## orthorhombic Pd₄BiAs₃ (Imm2, no. 44)
r2SCAN+rVV10 results
ρ: 9.79 g/cm3
ΔE vs. competing phases: 38 meV per atom
cohesion energy: 4.01 eV atom⁻¹
D(E_F): 0.41 per eV per atom

## DyTl7 (Fm-3m)
r2SCAN results
ρ: 11.77 g/cm3
ΔE vs. competing phases: 32 meV per atom
D(E_F): 0.46 per eV per atom

## trigonal Na₂SO₃ (P3̄, no. 147)
r2SCAN results
ρ: 2.69 g/cm3
ΔE vs. competing phases: 69 meV per atom
cohesion energy: 4.08 eV atom⁻¹
expt.: density 2.6 g/cm³, cohesive energy 2364 kJ/mol, or 4.0835 eV per atom (enthalpy of atomisation at 298 K)

## β-Y2Si2O7 (C2/m)
r2SCAN results
ρ: 4.00 g/cm3
ΔE vs. competing phases: -23 meV per atom
cohesion energy: 6.89 eV atom⁻¹
expt.: density 4.02 g/cm³ (β, theoretical (X-ray) density)

## Tm₃Al₅O₁₂ garnet
HSE06+D3 results
ρ: 6.73 g/cm3
ΔE vs. competing phases: 4 meV per atom
expt.: density 6.476 g/cm³ (garnet)

## monoclinic SrPt₂As₂ (P2₁/c, no. 14)
r2SCAN results
ρ: 10.41 g/cm3
ΔE vs. competing phases: 65 meV per atom
cohesion energy: 4.63 eV atom⁻¹
D(E_F): 0.56 per eV per atom

## trigonal SbTe₂ (P3̄m1, no. 164)
r2SCAN+rVV10 results
ρ: 6.56 g/cm3
ΔE vs. competing phases: 64 meV per atom
cohesion energy: 2.64 eV atom⁻¹
D(E_F): 0.68 per eV per atom

## monoclinic WGeAs (C2/m, no. 12)
PBEsol results
ρ: 11.07 g/cm3
ΔE vs. competing phases: -8 meV per atom
D(E_F): 0.13 per eV per atom

## Ca2LaRuO6 (Pc)
r2SCAN results
ρ: 5.22 g/cm3
ΔE vs. competing phases: -18 meV per atom
cohesion energy: 5.86 eV atom⁻¹

## cubic HfOS (P2₁3, no. 198)
r2SCAN results
ρ: 8.21 g/cm3
ΔE vs. competing phases: -4 meV per atom
cohesion energy: 6.86 eV atom⁻¹

## trigonal MgZnSeS (P3m1, no. 156)
r2SCAN results
ρ: 3.66 g/cm3
ΔE vs. competing phases: 24 meV per atom
cohesion energy: 3.41 eV atom⁻¹

## La4BiSe3 (Pmmm)
r2SCAN results
ρ: 6.78 g/cm3
ΔE vs. competing phases: 35 meV per atom
cohesion energy: 5.18 eV atom⁻¹
D(E_F): 0.58 per eV per atom

## double perovskite LiLa₂NbO₆
r2SCAN+U results
ρ: 6.10 g/cm3
ΔE vs. competing phases: 5 meV per atom

## orthorhombic Cu₂MgSiSe₃S (Pmn2₁, no. 31), spin-restricted
r2SCAN+rVV10 results
ρ: 4.47 g/cm3
cohesion energy: 3.94 eV atom⁻¹

## cubic LaYMg₄ (F4̄3m, no. 216)
r2SCAN results
ρ: 3.33 g/cm3
ΔE vs. competing phases: 14 meV per atom
cohesion energy: 2.61 eV atom⁻¹
D(E_F): 0.98 per eV per atom

## orthorhombic Sr₂LaSi₄ (Immm, no. 71)
r2SCAN results
ρ: 4.09 g/cm3
ΔE vs. competing phases: 21 meV per atom
cohesion energy: 4.34 eV atom⁻¹
D(E_F): 0.48 per eV per atom

## monoclinic Hf₂Se₃ (Cc, no. 9)
r2SCAN+rVV10 results
ρ: 8.88 g/cm3
ΔE vs. competing phases: 15 meV per atom
cohesion energy: 5.76 eV atom⁻¹
D(E_F): 0.42 per eV per atom

## rhombohedral Si₃Te₄ (R3̄m, no. 166)
r2SCAN+D4 results
ρ: 5.51 g/cm3
ΔE vs. competing phases: 206 meV per atom
D(E_F): 0.45 per eV per atom

## orthorhombic NiTeO₃ (Pnma, no. 62)
r2SCAN+U results
ρ: 6.63 g/cm3
ΔE vs. competing phases: 44 meV per atom

## tetragonal Ta₄BeAl (P4/mcc, no. 124)
r2SCAN results
ρ: 13.22 g/cm3
ΔE vs. competing phases: 1 meV per atom
cohesion energy: 6.78 eV atom⁻¹
D(E_F): 0.471 per eV per atom

## Ca3LaNi2 (C2/m)
r2SCAN results
ρ: 3.58 g/cm3
ΔE vs. competing phases: 25 meV per atom
cohesion energy: 3.36 eV atom⁻¹
D(E_F): 0.82 per eV per atom

## tetragonal TiCuGa₂ (P4/mmm, no. 123)
r2SCAN results
ρ: 7.31 g/cm3
ΔE vs. competing phases: -29 meV per atom
cohesion energy: 3.96 eV atom⁻¹
D(E_F): 0.38 per eV per atom

## HfTe4 (P4/mcc)
r2SCAN results
ρ: 7.09 g/cm3
ΔE vs. competing phases: 32 meV per atom
cohesion energy: 3.68 eV atom⁻¹
D(E_F): 0.15 per eV per atom

## rhombohedral Ca₄SiO₆ (R3̄c, no. 167)
r2SCAN results
ρ: 3.62 g/cm3
ΔE vs. competing phases: 166 meV per atom
cohesion energy: 5.84 eV atom⁻¹

## rhombohedral CaCu₃S₃ (R3̄, no. 148)
r2SCAN results
ρ: 4.34 g/cm3
ΔE vs. competing phases: 33 meV per atom
cohesion energy: 4.09 eV atom⁻¹
D(E_F): 0.60 per eV per atom

## CrAsS3 (P-1)
r2SCAN+rVV10 results
ρ: 3.73 g/cm3
ΔE vs. competing phases: 71 meV per atom
cohesion energy: 3.75 eV atom⁻¹

## triclinic CsSb₂S₄ (P1̄, no. 2)
r2SCAN results
ρ: 3.99 g/cm3
ΔE vs. competing phases: -4 meV per atom
cohesion energy: 3.13 eV atom⁻¹

## ThTc2Si2 (I4/mmm)
r2SCAN results
ρ: 9.04 g/cm3
ΔE vs. competing phases: -1 meV per atom
cohesion energy: 6.25 eV atom⁻¹
D(E_F): 0.89 per eV per atom

## tetragonal CuZn₂AlSe₄ (I4̄, no. 82)
r2SCAN results
ρ: 5.03 g/cm3
ΔE vs. competing phases: 2 meV per atom
cohesion energy: 3.37 eV atom⁻¹

## hexagonal SrAl₂O₄ (P6₃, no. 173)
r2SCAN results
ρ: 3.55 g/cm3
ΔE vs. competing phases: 7 meV per atom
cohesion energy: 6.22 eV atom⁻¹

## Cd2Ge2AsP3 (C2)
r2SCAN results
ρ: 4.83 g/cm3
ΔE vs. competing phases: 3 meV per atom
cohesion energy: 3.03 eV atom⁻¹

## hexagonal La₅Sb₃ (P6₃/mcm, no. 193)
r2SCAN results
ρ: 6.63 g/cm3
ΔE vs. competing phases: 15 meV per atom
cohesion energy: 4.59 eV atom⁻¹
D(E_F): 0.80 per eV per atom